DFT results

## MoCr2 [Fd-3m]
r2SCAN results
absorption of a small sphere in water (400 to 700 nm): 8.0 μm²/μm³
absorption of a small sphere in water (700 to 1350 nm): 3.0 μm²/μm³

## Pd2AlBi [P4/mmm]
r2SCAN results
absorption of a small sphere in water (400 to 700 nm): 16 μm²/μm³
absorption of a small sphere in water (700 to 1350 nm): 5.1 μm²/μm³